DFT results

missing O atom with Cl added, near the boundary of amorphous HfO2 on amorphous In2O3, in the amorphous HfO2, 2.0 Å away from interface 1
functional: r²SCAN
remark: one site in one model; a metastable level in HSE06; includes a wider rearrangement of the stack; the same calculation in HSE06 missed its lab check
transition level above valence band of amorphous In2O3 (+3/+2): 0.96 eV